{"compound": "V8N", "space_group": "P4_2/mnm", "method": "SOGGA", "remark": "doubtful: it includes the strain energy of another functional's geometry", "formation energy [eV per atom]": -0.39}
{"compound": "HfZr3Zn2In5", "space_group": "Pm", "method": "r²SCAN", "atomic volume [Å3/atom]": 20.7}
{"compound": "CsCOF3", "space_group": "P2_1/c", "system": "point defect N_O, 1 of 4 replaced", "method": "DD-r2SCANH", "calculated max. energy gap near EF [eV]": 7.074, "calculated energy separation between the highest filled and lowest empty states [eV]": 7.074, "total spin moment per cell [μ_B]": 1, "highest spin moment of any atom [μ_B]": 0.606}
{"compound": "pseudowollastonite-type SrSiO3", "system": "point defect H_O (site 4 of 5), 1 of 18 replaced", "method": "MACE-MPA-0 (machine-learned potential)", "substitution energy [eV]": 4.90}
{"compound": "Sr2NiPoO6", "space_group": "C2/m", "system": "point defect S_O (5-fold site), 1 of 18 replaced", "method": "GGA-PBEsol", "remark": "doubtful: it includes the strain energy of another functional's geometry", "substitution energy [eV]": 2.26}
{"compound": "TiNbSi4", "space_group": "F222", "method": "GGA-PBEsol", "electronic density of states near the Fermi level (within about 0.4 eV) [states/eV per atom]": 0.286}
{"compound": "ScPdSi", "system": "(11-20) film, about 11 Å thick (on the ordered crystal's own axes), with Au for the outermost Pd", "method": "r²SCAN", "calculated energy band gap [eV]": 0.00}
{"compound": "BaCaPb", "space_group": "P4/nmm", "system": "(101) surface, 13.3 Å film", "method": "HSE", "electron affinity (EA) [eV]": 3.74}
{"compound": "Ga7P4As2Sb", "space_group": "R3m", "system": "point defect In_Ga (site 3 of 7), 1 of 21 replaced", "method": "PET-OMAD-S (machine-learned potential)", "substitution energy [eV]": 0.40}
{"compound": "ordered Si0.5Ge0.5", "space_group": "P2_1/m", "system": "(010) surface, 5.9 Å film with H-terminated surfaces", "method": "HISS", "electron affinity (EA) [eV]": 2.90}
{"compound": "cubic InP", "space_group": "F-43m", "system": "(110) surface, 10.4 Å thick film", "method": "GW (G₀W₀@PBEsol)", "calculated smallest direct gap [eV]": 1.834, "experiment": "bulk InP (sphalerite, F-43m): band gap = 1.35 eV (at Γ)"}
{"compound": "TiTaMo3", "space_group": "Fmm2", "method": "PET-MAD-S 1.6 (machine-learned potential)", "remark": "without LO-TO splitting", "highest optical phonon frequency at Γ [cm^-1]": 225}